Au3Ag3Al2 (space group P-62m) / PET-OMAD-S (machine-learned potential) / c44 42.95 GPa / Poisson's ratio (Hill) 0.369 / polycrystalline longitudinal sound velocity 3.734 km/s / transverse wave speed cT in a polycrystalline solid 1.700 km/s / Debye characteristic temperature from elastic data 224.2 K
NaInZrF6 (space group P312) / PET-MAD-S 1.6 (machine-learned potential) / c44 8.71 GPa / Poisson's ratio (Hill) 0.365 / polycrystalline longitudinal sound velocity 3.255 km/s / transverse wave speed cT in a polycrystalline solid 1.502 km/s / Debye characteristic temperature from elastic data 190.2 K
BaLa2Ga3 (space group P4/mmm) / MACE-MPA-0 (machine-learned potential) / c44 27.73 GPa / Poisson's ratio (Hill) 0.281 / polycrystalline longitudinal sound velocity 3.222 km/s / transverse wave speed cT in a polycrystalline solid 1.778 km/s / Debye characteristic temperature from elastic data 192.3 K
TaNbRu4Cu2 (space group I4/mmm) / SevenNet-0 (machine-learned potential) / c44 25.00 GPa / Poisson's ratio (Hill) 0.448 / polycrystalline longitudinal sound velocity 4.835 km/s / transverse wave speed cT in a polycrystalline solid 1.487 km/s / Debye characteristic temperature from elastic data 206.5 K
HfTiMnAu (space group P4mm) / PET-OMat-S (machine-learned potential) / c44 34.25 GPa / Poisson's ratio (Hill) 0.374 / polycrystalline longitudinal sound velocity 4.089 km/s / transverse wave speed cT in a polycrystalline solid 1.835 km/s / Debye characteristic temperature from elastic data 242.7 K
Cs2SeI4 (space group I4/mmm) / PET-MAD-S 1.6 (machine-learned potential) / c44 5.98 GPa / Poisson's ratio (Hill) 0.247 / polycrystalline longitudinal sound velocity 1.898 km/s / transverse wave speed cT in a polycrystalline solid 1.101 km/s / Debye characteristic temperature from elastic data 97.60 K
RhNi2AgAl4 (space group P4/mmm) / SevenNet-0 (machine-learned potential) / c44 41.20 GPa / Poisson's ratio (Hill) 0.425 / polycrystalline longitudinal sound velocity 5.051 km/s / transverse wave speed cT in a polycrystalline solid 1.822 km/s / Debye characteristic temperature from elastic data 258.8 K
Sr3SSe2 (space group P-3m1) / MACE-MPA-0+D3(BJ) (machine-learned potential) / c44 40.29 GPa / Poisson's ratio (Hill) 0.231 / polycrystalline longitudinal sound velocity 4.569 km/s / transverse wave speed cT in a polycrystalline solid 2.703 km/s / Debye characteristic temperature from elastic data 290.2 K
W2IrRh (space group I4/mmm) / MACE-MPA-0 (machine-learned potential) / c44 204.0 GPa / Poisson's ratio (Hill) 0.264 / polycrystalline longitudinal sound velocity 5.691 km/s / transverse wave speed cT in a polycrystalline solid 3.222 km/s / Debye characteristic temperature from elastic data 432.5 K
Ta2VMo2 (space group R-3m) / PET-MAD-S 1.6 (machine-learned potential) / c44 69.27 GPa / Poisson's ratio (Hill) 0.325 / polycrystalline longitudinal sound velocity 4.585 km/s / transverse wave speed cT in a polycrystalline solid 2.337 km/s / Debye characteristic temperature from elastic data 308.1 K
BaRhCoP2 (space group I-4m2) / PET-OMat-S (machine-learned potential) / c44 37.87 GPa / Poisson's ratio (Hill) 0.310 / polycrystalline longitudinal sound velocity 4.288 km/s / transverse wave speed cT in a polycrystalline solid 2.249 km/s / Debye characteristic temperature from elastic data 279.8 K
Hg2Cd2S3Te (space group R3m) / PET-OMat-S (machine-learned potential) / c44 13.08 GPa / Poisson's ratio (Hill) 0.350 / polycrystalline longitudinal sound velocity 3.245 km/s / transverse wave speed cT in a polycrystalline solid 1.557 km/s / Debye characteristic temperature from elastic data 169.9 K
W2MoAl (space group P42/mmc) / PET-OMAD-S (machine-learned potential) / c44 107.9 GPa / Poisson's ratio (Hill) 0.269 / polycrystalline longitudinal sound velocity 5.568 km/s / transverse wave speed cT in a polycrystalline solid 3.130 km/s / Debye characteristic temperature from elastic data 419.5 K
Cs3F2Cl (space group P-3m1) / PET-MAD-S 1.6 (machine-learned potential) / c44 14.57 GPa / Poisson's ratio (Hill) 0.301 / polycrystalline longitudinal sound velocity 2.825 km/s / transverse wave speed cT in a polycrystalline solid 1.508 km/s / Debye characteristic temperature from elastic data 158.8 K
FeCr2SnO6 (space group R3) / MACE-MPA-0 (machine-learned potential) / c44 75.07 GPa / Poisson's ratio (Hill) 0.327 / polycrystalline longitudinal sound velocity 7.004 km/s / transverse wave speed cT in a polycrystalline solid 3.553 km/s / Debye characteristic temperature from elastic data 530.5 K
Cr2SiMoC4 (space group P3m1) / PET-OMat-S (machine-learned potential) / c44 28.76 GPa / Poisson's ratio (Hill) 0.364 / polycrystalline longitudinal sound velocity 6.952 km/s / transverse wave speed cT in a polycrystalline solid 3.211 km/s / Debye characteristic temperature from elastic data 479.7 K